## α-cristobalite SiO2(101) with a single-silanol density of 4.9 nm⁻², band of the torsion of OH bonded to Si (mixed with the bend of OH bonded to In; one mode per cell) at the reacting site before the step In-O-H* + HfCl4 → In-O-HfCl3* + HCl (earlier: InMe3 binds at O-H and loses Me as CH4, then H2O replaces the grafted group's Me with OH, releasing CH4 (twice)), cell area 1.6 nm²
DFT-PBEsol results
remark: such values missed their lab check in r2SCAN+rVV10; less sure, as it couples to atoms that were held
harmonic vibrational frequency: 770 cm^-1